Simulation summary

1. Sc2Te3 (Fddd), (001) surface: r2SCAN+rVV10 semilocal EA 4.65 eV, semilocal IP 4.89 eV
2. SrSb2F12 (No. 115), (001) surface: r2SCAN+rVV10 semilocal EA 4.80 eV, semilocal IP 10.96 eV
3. orthorhombic MgB12C2, (101) surface: r2SCAN+rVV10 (remark: about 0.6 eV less on a face of like energy) semilocal EA 3.54 eV, semilocal IP 5.92 eV
4. NaBS2 (No. 167), (10-11) surface: r2SCAN+rVV10 (remark: about 0.6 eV less on a face of like energy) semilocal EA 3.29 eV, semilocal IP 6.04 eV